Formula & Symmetry & Functional & Result \\
\hline
Ga₄CrHf & Pmmm & DFT (PBE) & N(E) within ~0.2 eV of E$_F$ 0.402 states/eV per atom; spin polarization around the Fermi energy 17.00 %; largest atomic spin magnetic moment 3.028 μ_B \\
ordered Cd$_{0.5}$Zn$_{0.5}$Te & P3m1, trigonal & HSEsol & calculated minimum vertical band gap 1.528 eV \\